Calculations on the (111) facet of Y2FeGa6 (#225) (thickness t = 14.8 Å) with r2SCAN yield a work function of 4.3 eV.

With r2SCAN, we obtain for a slab model of the (100) surface of CaZn2AlSi (~12 Å thick ({100} of the parent tetragonal lattice)) a work function of 4.0 eV.

Calculations on the (100) facet of ZrNi2Cu (#139) (thickness t = 3.8 Å) with LDA yield a work function of 4.1 eV.

With HSE12s, we obtain for a slab model of the (110) surface of nickel selenide (NiSe) (~9 Å thick, outermost Se replaced by Te) a work function of 4.8 eV.

Calculations on the (100) facet of La2RuZn4 (#129) (thickness t = 3.5 Å) with PBEsol yield a work function of 3.9 eV.

With optB88-vdW, we obtain for a slab model of the (110) surface of CaSc4Pd5 (roughly 9 angstroms thick, using the ordered phase's crystallographic axes, outermost calcium atoms replaced by lanthanum) a work function of 3.4 eV.

With vdW-DF, we obtain for the (110) facet of IrPtSi (#216) (thickness t = 8.0 Å) a work function of 5.0 eV.

With PBEsol, we obtain for the (010) surface of TiCoP (Pnma) (5.3 Å film) a work function of 4.4 eV.

In the lab, Eu (A2 (bcc), Im-3m) shows a work function of 2.54 eV (thermionic). With HSE06, we obtain for the (0001) facet of europium (Eu) (#194) (thickness t = 12.2 Å) a work function of 2.8 eV.

With PBEsol, we obtain for a slab model of the (10-11) surface of Ba2Sr7 (approximately 10 Å thick, {811} in cubic notation) a work function of 2.5 eV.

Calculations on the (11-20) facet of Ti4InGeN2 (#187) (thickness t = 4.5 Å) with r2SCAN yield a work function of 3.5 eV.

Calculations on the (100) facet of LaAg5Zn7 (#5) (thickness t = 13.7 Å) with SG4 yield a work function of 4.0 eV.